DFT results

According to r2SCAN, GaIn5P3Sb3 (Pmm2, #25) has a bulk modulus of 55 GPa.